Calculated properties

Calculations on Sm on Sc's site in Sc3GaO6 [R-3] with r2SCAN with HSE06 band edges (remark: 4f levels left out) yield a (+1/0) level relative to the valence band maximum of 0.61 eV and a (+1/0) level's depth below the conduction band minimum of 5.65 eV.
With r2SCAN, we obtain for a substitutionally disordered alloy of Er1.25Y3.75Si3 [P63/mcm] a ΔE_f of -0.8 eV/atom.
Calculations on Cu in dilute solid solution in AlN4Ti3 [Pm-3m] with r2SCAN (remark: it replaces Al) yield a ΔH_sol at saturation of -1.29 eV and a volume change ΔV of 1.9 Å³ per solute atom.
With r2SCAN+rVV10, we obtain for SeTa [R-3m] a minimum tantalum–selenium bond distance d_min of 2.58 Å.